crystal  symmetry  system  method  remark  lowest optical phonon at the zone centre (negative if imaginary) [cm⁻¹]
Mg2CdZnO4  P4/mmm  (100) in-plane biaxial strain of -1%  MACE-MPA-0 (machine-learned potential)  -  88.38
InS  C2/m  (010) in-plane biaxial strain of +2%  CHGNet 0.3.0+D3(BJ) (machine-learned potential)  doubtful: it relaxed to a cell whose proportions differ from the given one's by over 8%  20.37
TiTaAl2  Pmmm  at 3 GPa  SevenNet-0 (machine-learned potential)  -  87.63
TaCu2Al  P4mm  -  PET-OMat-S (machine-learned potential)  -  118.7
CoMo2  Fmmm  -  GGA-PBEsol  -  126.9
WMoS3Te  P3m1  -  PBE+D3(BJ)  -  33.96
hcp Pd  -  (10-10) in-plane biaxial strain of +2%  r²SCAN  -  37.96
Li2AgSb  Fm-3m  -  GGA-PBEsol  doubtful: differences from other cells or methods may come from unequal k-meshes, smearings or other settings  64.71